Within a collision-limit estimate on ωB97M-V//PBE0-D3(BJ), the gas-phase reaction Mo(CO)5(CNMe) → Mo(CO)4(CNMe) + CO (CNMe: methyl isocyanide) (remark: not checked against measurements) is found to have a log10 of the upper-bound first-order rate constant (s⁻¹) in the high-pressure limit at 200 °C of 2.3, a log10 of the upper-bound first-order rate constant (s⁻¹) in the high-pressure limit at 300 °C of 5.2 and a log10 of the upper-bound first-order rate constant (s⁻¹) in the high-pressure limit at 400 °C of 7.3.